Calculated properties

* AsCd, (010)-oriented slab, ≈8 Å thick, As → Bi substitution at the outermost As sites: HSE06 computed Eg 0.71 eV